Simulation summary

| Formula | Space group | Case | Method | Remark | Electron affinity [eV] |
|---|---|---|---|---|---|
| Cs3SmP2S8 | P21/c | (101) surface, ending in Cs (out of CsS) over half a plane of S, S, S (out of CsS), CsS, 2 P (out of CsP2S), CsS (out of CsP2S), Sm, 2 S, Cs (out of CsS), 2 S, half a plane of S, S, S (out of CsS) and 2 S, from the bulk band edges | HSE | 4f levels left out | 1.77 |
| AgGaTeS | Cc | (221) surface, ending in AgS over AgGa2Te2S, from the bulk band edges | r2SCAN+rVV10 | - | 4.35 |
| MnVF5 | C2/c | (11-2) surface, ending in 2 F over F, from the bulk band edges | r2SCAN+U | - | 4.66 |
| CrNiNa$_{2}$F$_{7}$ | Imma | (010) slab, Na (out of NaNiF) termination above 2 F, from the bulk band edges | HSE | - | 0.70 |
| perovskite CrScO$_{3}$ | - | (001) slab, 2 O termination above O, from the bulk band edges | r2SCAN+U | - | 2.69 |
| CuYO$_{3}$ | Pnma | (100) slab, 2 O termination above Y, from the bulk band edges | HSE | - | 5.30 |
| ordered Mg$_{0.75}$Zn$_{0.25}$O | P4/mmm | (001) slab, ZnO termination above MgO, from the bulk band edges | HSE | - | 1.42 |
| CaLaAl3O7 | Cmm2 | (100) surface, ending in half a plane of O over AlO, from the bulk band edges | HSE | - | 1.28 |